N12 predicts that Al replacing Zn (AlZn) in ZnCu6O8 [Fm-3m] (1/4 substitution) (remark: doubtful: it includes the strain energy of another functional's geometry) has a ΔE_sub of -3.73 eV. HSE06+D3(BJ) predicts that a two-dimensional structure of ordered WS1.5Te0.5 [Cm] (2-layer slab) (remark: doubtful) has a CBM depth below vacuum of 5.16 eV. r2SCAN+rVV10 gives V substituting for Au in purple plague (AuAl2) [Fm-3m] (1 in 8) (remark: doubtful: it includes the strain energy of another functional's geometry) a ΔE_sub of 3.23 eV. HISS predicts that a (100)-oriented ScTe2 surface [Immm] (11.7 Å thick film) (remark: doubtful) has a density of states within about 0.2 eV of the Fermi energy of 0.301 states/eV per atom. DFT-PBEsol predicts that a (100)-oriented SnAu8 surface [I4/mmm] (8.8 Å thick film) has a workfunction of 5.06 eV. r2SCAN+rVV10 gives Ga replacing Al (GaAl) in NiAs-type AlAs (1/24 substitution) a ΔE_sub of 0.77 eV. DFT (r2SCAN) predicts that As substituting for Ru in RuAl2 [I4/mmm] (1 in 9) has a unit-cell parameter a of 3.134 Å, a c of 8.606 Å, a doped-site bond distance d_avg, averaged over the 14 nearest neighbours of 2.902 Å and a relative change in volume per atom of 2.687 %. DFT (r2SCAN) gives a (100)-oriented TaTi surface [P4/nmm] (8.2 Å thick film) a density of states within about 0.2 eV of the Fermi energy of 1.300 states/eV per atom. hybrid DFT (HSE06) predicts that a (110)-oriented Zn3NbTi2 surface [P4/mmm] (4.0 Å thick film) has a workfunction of 3.83 eV. DFT-PBEsol gives GeSi5 [P2_1/m] a formation energy of 0.01 eV per atom. LAK predicts that SnAg2MgTe2Se2 [Fmm2] has a CBM effective mass of 0.12 m₀. SCAN gives NbK3O2SeS [Cm] a CBM effective mass of 1.07 m₀.